r²SCAN gives the manganese cobalt antimonide Mn3Co4Sb (I4/mmm, No. 139) a mean atoms-in-molecules (AIM) charge on Mn of 0.53 e, a mean atoms-in-molecules (AIM) charge on Co of -0.40 e and a mean atoms-in-molecules (AIM) charge on Sb of 0.02 e.
r²SCAN+rVV10 predicts that FrAgPaSe3 (Cmcm) has a mean atoms-in-molecules (AIM) charge on Fr of 0.81 e, a mean atoms-in-molecules (AIM) charge on Ag of 0.17 e, a mean atoms-in-molecules (AIM) charge on Pa of 2.09 e and a mean atoms-in-molecules (AIM) charge on Se of -1.02 e.
r²SCAN predicts that the barium gallium germanide Ba2GaGe (Amm2, No. 38) has a mean atoms-in-molecules (AIM) charge on Ba of 1.13 e, a mean atoms-in-molecules (AIM) charge on Ga of -0.86 e and a mean atoms-in-molecules (AIM) charge on Ge of -1.41 e.
r²SCAN predicts that the Ba-In-Ga compound Ba2InGa3 (Fmmm, No. 69) has a mean atoms-in-molecules (AIM) charge on Ba of 1.25 e, a mean atoms-in-molecules (AIM) charge on In of -0.61 e and a mean atoms-in-molecules (AIM) charge on Ga of -0.63 e.
r²SCAN gives the Fe-Cu-Zn compound FeCu2Zn8 (C2/m, No. 12) a mean atoms-in-molecules (AIM) charge on Fe of 0.07 e, a mean atoms-in-molecules (AIM) charge on Cu of -0.18 e and a mean atoms-in-molecules (AIM) charge on Zn of 0.04 e.
r²SCAN gives the La-Zn-Ga-Al compound La4Zn2GaAl (R-3m, No. 166) a mean atoms-in-molecules (AIM) charge on La of 1.14 e, a mean atoms-in-molecules (AIM) charge on Zn of -0.90 e, a mean atoms-in-molecules (AIM) charge on Ga of -1.51 e and a mean atoms-in-molecules (AIM) charge on Al of -1.27 e.
r²SCAN+rVV10 gives Y8ZnAs3Te4 (R-3m) a mean atoms-in-molecules (AIM) charge on Y of 1.71 e, a mean atoms-in-molecules (AIM) charge on Zn of -2.01 e, a mean atoms-in-molecules (AIM) charge on As of -1.97 e and a mean atoms-in-molecules (AIM) charge on Te of -1.44 e.
r²SCAN+U gives SrFe(TeO3)2 (C2/c) a mean atoms-in-molecules (AIM) charge on Sr of 1.67 e, a mean atoms-in-molecules (AIM) charge on Fe of 1.48 e, a mean atoms-in-molecules (AIM) charge on Te of 2.27 e and a mean atoms-in-molecules (AIM) charge on O of -1.28 e.
r²SCAN gives AcCdSbO (P4/nmm) a mean atoms-in-molecules (AIM) charge on Ac of 2.14 e, a mean atoms-in-molecules (AIM) charge on Cd of 0.31 e, a mean atoms-in-molecules (AIM) charge on Sb of -0.99 e and a mean atoms-in-molecules (AIM) charge on O of -1.46 e.
r²SCAN+rVV10 predicts that the cesium cerium nickel sulfide CsCeNiS3 (Cmcm, No. 63) has a mean atoms-in-molecules (AIM) charge on Cs of 0.81 e, a mean atoms-in-molecules (AIM) charge on Ce of 1.90 e, a mean atoms-in-molecules (AIM) charge on Ni of 0.54 e and a mean atoms-in-molecules (AIM) charge on S of -1.08 e.
r²SCAN predicts that BaLa2Rh9 (R-3m) has a mean atoms-in-molecules (AIM) charge on Ba of 1.18 e, a mean atoms-in-molecules (AIM) charge on La of 1.44 e and a mean atoms-in-molecules (AIM) charge on Rh of -0.45 e.
r²SCAN gives the cerium palladium arsenide CePdAs (P6_3/mmc, No. 194) a mean atoms-in-molecules (AIM) charge on Ce of 1.62 e, a mean atoms-in-molecules (AIM) charge on Pd of -0.66 e and a mean atoms-in-molecules (AIM) charge on As of -0.96 e.
r²SCAN predicts that Pt2Zn11 (I-43m) has a mean atoms-in-molecules (AIM) charge on Pt of -1.22 e and a mean atoms-in-molecules (AIM) charge on Zn of 0.22 e.
r²SCAN predicts that the niobium platinum silicide NbPtSi (P-62m, No. 189) has a mean atoms-in-molecules (AIM) charge on Nb of 1.26 e, a mean atoms-in-molecules (AIM) charge on Pt of -1.57 e and a mean atoms-in-molecules (AIM) charge on Si of 0.31 e.
r²SCAN+U gives Li5Cr3(PO4)4 (P1) a mean atoms-in-molecules (AIM) charge on Li of 0.91 e, a mean atoms-in-molecules (AIM) charge on Cr of 1.67 e, a mean atoms-in-molecules (AIM) charge on P of 3.87 e and a mean atoms-in-molecules (AIM) charge on O of -1.57 e.
r²SCAN predicts that Pd3AuSb6Te2 (R-3) has a mean atoms-in-molecules (AIM) charge on Pd of -0.39 e, a mean atoms-in-molecules (AIM) charge on Au of -0.70 e, a mean atoms-in-molecules (AIM) charge on Sb of 0.28 e and a mean atoms-in-molecules (AIM) charge on Te of 0.09 e.
r²SCAN predicts that the Co-Rh-Pt compound Co2Rh3Pt2 (Cmmm, No. 65) has a mean atoms-in-molecules (AIM) charge on Co of 0.52 e, a mean atoms-in-molecules (AIM) charge on Rh of -0.13 e and a mean atoms-in-molecules (AIM) charge on Pt of -0.32 e.
r²SCAN predicts that Zr3GaP (Cmcm) has a mean atoms-in-molecules (AIM) charge on Zr of 1.26 e, a mean atoms-in-molecules (AIM) charge on Ga of -1.70 e and a mean atoms-in-molecules (AIM) charge on P of -2.08 e.
r²SCAN gives α-BaZn2P2 a mean atoms-in-molecules (AIM) charge on Ba of 1.36 e, a mean atoms-in-molecules (AIM) charge on Zn of 0.55 e and a mean atoms-in-molecules (AIM) charge on P of -1.23 e.
r²SCAN gives the La-Y-Cu compound LaY2Cu (P4/mmm, No. 123) a mean atoms-in-molecules (AIM) charge on La of -0.22 e, a mean atoms-in-molecules (AIM) charge on Y of 1.05 e and a mean atoms-in-molecules (AIM) charge on Cu of -1.89 e.
r²SCAN+rVV10 predicts that Na3CeSb3Se8 (R-3m, No. 166) has a mean atoms-in-molecules (AIM) charge on Na of 0.85 e, a mean atoms-in-molecules (AIM) charge on Ce of 1.82 e, a mean atoms-in-molecules (AIM) charge on Sb of 1.09 e and a mean atoms-in-molecules (AIM) charge on Se of -0.96 e.
r²SCAN+rVV10 predicts that C15H15Br2Cu2N3O3 (P-1, No. 2) has a mean atoms-in-molecules (AIM) charge on N of -1.25 e, a mean atoms-in-molecules (AIM) charge on H of 0.07 e, a mean atoms-in-molecules (AIM) charge on Cu of 0.64 e, a mean atoms-in-molecules (AIM) charge on C of 0.40 e, a mean atoms-in-molecules (AIM) charge on O of -1.12 e and a mean atoms-in-molecules (AIM) charge on Br of -0.64 e.
r²SCAN+rVV10 gives Th3As4 (I-43d) a mean atoms-in-molecules (AIM) charge on Th of 1.95 e and a mean atoms-in-molecules (AIM) charge on As of -1.46 e.
r²SCAN gives the titanium nickel aluminum oxide Ti3NiAl2O (Fd-3m, No. 227) a mean atoms-in-molecules (AIM) charge on Ti of 1.17 e, a mean atoms-in-molecules (AIM) charge on Ni of -3.16 e, a mean atoms-in-molecules (AIM) charge on Al of 0.57 e and a mean atoms-in-molecules (AIM) charge on O of -1.49 e.
r²SCAN predicts that Sc3S2 (R-3c) has a mean atoms-in-molecules (AIM) charge on Sc of 1.30 e and a mean atoms-in-molecules (AIM) charge on S of -1.95 e.
r²SCAN predicts that the Ba-Ca-Mg-In compound BaCa2MgIn4 (R-3m, No. 166) has a mean atoms-in-molecules (AIM) charge on Ba of 1.25 e, a mean atoms-in-molecules (AIM) charge on Ca of 1.28 e, a mean atoms-in-molecules (AIM) charge on Mg of 1.31 e and a mean atoms-in-molecules (AIM) charge on In of -1.28 e.
r²SCAN predicts that the Mn-Ir compound MnIr7 (Fm-3m, No. 225) has a mean atoms-in-molecules (AIM) charge on Mn of 1.06 e and a mean atoms-in-molecules (AIM) charge on Ir of -0.15 e.
r²SCAN predicts that InAlF4 (P4/mmm) has a mean atoms-in-molecules (AIM) charge on In of 0.94 e, a mean atoms-in-molecules (AIM) charge on Al of 2.65 e and a mean atoms-in-molecules (AIM) charge on F of -0.90 e.
r²SCAN predicts that the Sc-Zr-Sn compound ScZrSn2 (P2/c, No. 13) has a mean atoms-in-molecules (AIM) charge on Sc of 1.43 e, a mean atoms-in-molecules (AIM) charge on Zr of 1.23 e and a mean atoms-in-molecules (AIM) charge on Sn of -1.33 e.
r²SCAN predicts that the yttrium iron germanide YFe3Ge2 (P6_3/mmc, No. 194) has a mean atoms-in-molecules (AIM) charge on Y of 1.67 e, a mean atoms-in-molecules (AIM) charge on Fe of 0.04 e and a mean atoms-in-molecules (AIM) charge on Ge of -0.90 e.
r²SCAN gives V3Mn8Al (P3m1) a mean atoms-in-molecules (AIM) charge on V of 0.81 e, a mean atoms-in-molecules (AIM) charge on Mn of -0.41 e and a mean atoms-in-molecules (AIM) charge on Al of 0.87 e.
r²SCAN gives the scandium hafnium niobium carbide ScHf2NbC4 (P2/m, No. 10) a mean atoms-in-molecules (AIM) charge on Sc of 1.73 e, a mean atoms-in-molecules (AIM) charge on Hf of 2.04 e, a mean atoms-in-molecules (AIM) charge on Nb of 1.93 e and a mean atoms-in-molecules (AIM) charge on C of -1.94 e.